First-principles data

Calculations on MgHfN₂ (magnesium hafnium nitride) (P3m1, No. 156) with LDA+SOC yield a theoretical band gap of 2.26 eV.

With DFT-LDA, we obtain for CGe₂Si₅ (P3m1, No. 156) a theoretical band gap of 0.00 eV.